crystal	system	method	remark	nuclear quadrupole coupling constant C_Q of ⁷¹Ga [MHz]
amorphous form of InGaZnO4	Ga atom (bonded to 4 O; 3.40 Å from the defect) at an O vacancy holding one H (charge +1; as H on metal; the missing O was bonded to 2 In and 1 Zn; nearest metals In at 2.0 Å, In at 2.2 Å, Zn at 2.6 Å, Ga at 3.4 Å and Ga at 3.6 Å)	LAK on r2SCAN geometries	such values missed their lab check; a learned potential made the glass; includes a lasting rearrangement of the glass; the sign means little, as η is near 1	-14.8